Sn3HfSe6S2, atomically thin sheet, +1.5% biaxial strain in its plane
functional: PBE0@PBE
IP: 7.1 eV

monoclinic ordered NiGe0.25Si0.75 (space group Pm, #6), +1.5% uniaxial strain along [001], other dimensions held
functional: PBEsol
density of electronic states g(E) within roughly 0.2 eV on either side of the Fermi level: 0.281 states/eV per atom

Co2PdNiAs2 (space group P-62m)
functional: PBE
theoretical band gap: 0.0 eV

Hf2NbMoC4 (space group R3m)
functional: PBE
theoretical band gap: 0.0 eV

rhombohedral BiSb3Se3Te3 (space group R3m, #160)
functional: vdW-DF2
theoretical min. direct gap: 0.171 eV

tetragonal CuPbS2 (space group P4/mmm, #123)
functional: PW91
density of electronic states g(E) within roughly 0.2 eV on either side of the Fermi level: 0.573 states/eV per atom
avg. Fermi velocity vF: 4.960 10⁵ m/s

hexagonal Co3ZrB2 (space group P6/mmm, #191)
functional: optB88-vdW
remark: doubtful: it includes the strain energy of another functional's geometry
ΔHf: -0.6 eV atom⁻¹

Ruddlesden-Popper Sr2SnO4 (space group I4/mmm), +1% biaxial strain in the (001) plane
functional: PBEsol
lattice constant a: 4.104 Å
c: 12.48 Å
ρ: 5.657 g/cm^3
⟨dNN⟩: 2.144 Å
shortest Sr–neighbor distance in the first coordination shell: 2.373 Å
first-shell Sr bond distance (max.): 2.373 Å
lab value: unstrained Sr2SnO4 (K2MgF4 type, I4/mmm): a = 4.037, c = 12.53 Å

half-Heusler PtTiGe
functional: LDA
theoretical band gap: 0.9 eV

Na2CaOF2 (space group P4/mmm), +1% biaxial strain in the (001) plane
functional: GW (G₀W₀@PBEsol)
theoretical min. direct gap: 4.633 eV

cubic LiAgMg2 (space group Fm-3m, #225), at 8 GPa
functional: PET-OMAD-S (machine-learned potential)
lowest optical phonon frequency at Γ (imaginary shown as negative): 190.5 1/cm

orthorhombic NiIrSi2 (space group Pmm2, #25), +2% biaxial strain in the (001) plane
functional: optB88-vdW
density of electronic states g(E) within roughly 0.2 eV on either side of the Fermi level: 0.293 states/eV per atom
avg. Fermi velocity vF: 5.339 10⁵ m/s